Simulation summary

compound  system  method  remark  Co 2p3/2 BE (vs. EF, one-point calibration to experiment) [eV]
clean CoSi₂(111) with the surface stacking sequence Si/Co/Si  surface Co atom (bonded to 7 Si, and to Nb of the adsorbate; 0.6 Å below the adsorbate-free surface's top heavy atom; one of 3 alike) beside reacted NbCl5 (split into Cl3Nb (on Co and Si) and 2 × Cl (on Si)), areal coverage of 0.91 per square nanometer  r2SCAN ΔSCF on r2SCAN+rVV10 geometries  its lab check passed, but had no case like this; its calibration, in a metal, may not carry over; other products may be lower  778.39